First-principles data

- wurtzite gallium mononitride, Fe at the Ga position neighboring O at the N position, charge +1, spin 5/2, about Cs symmetry, nucleus: Fe with 3 N at 1.94 Å and 1 O at 2.03 Å, part of the defect and with the most spin: HSE06 (remark: transition-metal guests' couplings missed their lab check; the orbital term is left out, and may be large) principal ⁵⁷Fe hyperfine value (smallest in size) -13.8 MHz, principal ⁵⁷Fe hyperfine value (middle in size) -13.9 MHz, principal ⁵⁷Fe hyperfine value (largest in size) -14.1 MHz, core-polarization part of the isotropic ⁵⁷Fe hyperfine coupling -27.4 MHz